DFT (LDA) predicts that zinc-blende cuprous chloride (110) in F4̄3m, No. 216 (9.4 Å thick film) has an electron affinity of 4.4 eV.
DFT-PBEsol gives a slab model of the (010) surface of ordered Sn₀.₅Si₀.₅O₂ (t_film ≈ 9 Å, surface ∥ parent {100}_tet) an electron affinity of 5.8 eV.
DFT-PBEsol gives B₂NP (112̄0) in P3m1, No. 156 (4.3 Å thick film) an electron affinity of 5.3 eV.
HSE03 predicts that the (11-20) surface of Al5PAs4 in R3m (8.0 Å film) has an electron affinity of 4.1 eV.
DFT-PBEsol gives h-magnesia (0001) (10.6 Å thick film) an electron affinity of 2.3 eV. When MgO (Fm-3m) is measured, the electron affinity is 1 eV.
rev-vdW-DF2 gives V_Ge[0] in a sheet of GeSb₂S₄ (28-atom host supercell) (remark: doubtful) an electron affinity of 5.8 eV.
vdW-DF2 gives a slab model of the (110) surface of ordered Sc₀.₅In₀.₅N (roughly 9 Å in thickness, a {100} face of the cubic parent, outermost scandium substituted with aluminum) an electron affinity of 4.4 eV.
DFT-PBEsol gives indium(III) arsenide (001) in Pa3̄, No. 205 (7.5 Å thick film) (remark: doubtful: the cells may differ in a second way, such as a distortion that only some of them made, so their differences needn't come from the stated change) an electron affinity of 4.1 eV. In the lab, InAs (cubic, F-43m) shows an electron affinity of 4.9 eV.